Computed values

ωB97M-V//ωB97X-D3(BJ) predicts that the gas-phase abstraction Rh(acac)3 + OH → Rh(CH3C(O)CHC(CH2)O)(acac)2 + H2O (acac: acetylacetonate) (remark: this method missed its lab check on transition metals' reaction enthalpies) has a ΔrH(298 K) of -92.5 kJ mol⁻¹, a ΔG of reaction at 100 °C and 1 bar of -99.1 kJ mol⁻¹, a ΔG of reaction at 200 °C and 1 bar of -101.3 kJ mol⁻¹, a ΔG of reaction at 300 °C and 1 bar of -103.6 kJ mol⁻¹ and a ΔG of reaction at 400 °C and 1 bar of -106.0 kJ mol⁻¹.

r2SCAN-D4//ωB97X-D3(BJ) gives the silyl-transfer reaction MoOCl₄ + Si₂Cl₆ → MoO(SiCl₃)Cl₃ + SiCl₄ in the gas phase (remark: not checked against measurements) a ΔrH(298 K) of -32.1 kJ mol⁻¹.

PBE0-D3(BJ) gives the gas-phase reaction AlMe2(NHEt) → AlHMe2 + HN=CHMe (remark: not checked against measurements) a ΔH_rxn at 298 K of 191.8 kJ mol⁻¹ and a ΔrS(298 K, 1 bar) of 160 J/(mol K).

ωB97M-V//ωB97X-D3(BJ) gives the gas-phase ligand exchange Mo(CH2CHCH2)Cp(CO)2 + AlH3 → MoH(CH2CHCH2)(CO)2 + AlH2Cp (remark: not checked against measurements) a ΔrH(298 K) of 204.8 kJ mol⁻¹, a ΔG of reaction at 100 °C and 1 bar of 182.2 kJ mol⁻¹, a ΔG of reaction at 200 °C and 1 bar of 175.8 kJ mol⁻¹, a ΔG of reaction at 300 °C and 1 bar of 169.4 kJ mol⁻¹ and a ΔG of reaction at 400 °C and 1 bar of 162.9 kJ mol⁻¹.

PBE0-D3(BJ)//ωB97X-D3(BJ) predicts that the gas-phase reaction In(CH₃)₃ + HI → In(CH₃)₂I + CH₄ has a ΔrH(298 K) of -188.7 kJ mol⁻¹.

CCSD(T)//PBE0-D3(BJ) gives the gas-phase reaction Se(OiPr)2 → Se(OH)(OiPr) + propene (remark: not checked against measurements) a ΔH_rxn at 298 K of 73.2 kJ mol⁻¹.

ωB97M(2)//PBE0-D3(BJ) gives the gas-phase reaction MoOBr3 + H2 → Mo(O)HBr2 + HBr (remark: not checked against measurements) a ΔH_rxn at 298 K of 96.2 kJ mol⁻¹.

ωB97M(2)//PBE0-D3(BJ) gives the gas-phase reaction SiHMe(OEt)2 + HF → SiHF(OEt)2 + CH4 a ΔH_rxn at 298 K of -153.4 kJ mol⁻¹.

PBE0-D3(BJ) predicts that the gas-phase reaction AlH2(dmap) → AlH2(CH3N(CH2)CH3) + CH3CHO (dmap: 1-dimethylamino-2-propoxide) (remark: not checked against measurements) has a ΔrH(298 K) of 253.0 kJ mol⁻¹ and an entropy change of the reaction at 298 K and 1 bar of 196 J/(mol K).

RPBE//PBE0-D3(BJ) gives the gas-phase reaction Rh2Cl2(PF3)4 → Rh2Cl2(PF3)3 + PF3 (remark: not checked against measurements) a ΔrH(298 K) of 161.8 kJ mol⁻¹.

r2SCAN-D4//ωB97X-D3(BJ) gives the gas-phase reaction MoOF4 + C6H5OH → MoO(OC6H5)F3 + HF (second reactant: a molecular model of a phenolic hydroxyl; surface modeled: an oxidised carbon mask, or a resist) (remark: not checked against measurements) a ΔrH(298 K) of -0.4 kJ mol⁻¹.

ωB97M-V//PBE0-D3(BJ) gives the gas-phase reaction Hf(OtBu)4 + H2S → Hf(OtBu)3(SH) + tBuOH (remark: not checked against measurements) a ΔH_rxn at 298 K of 37.5 kJ mol⁻¹, a ΔrG (298 K, 1 bar) of 34 kJ mol⁻¹, a ΔrG (500 K, 1 bar) of 30 kJ mol⁻¹ and a ΔrG (700 K, 1 bar) of 25 kJ mol⁻¹.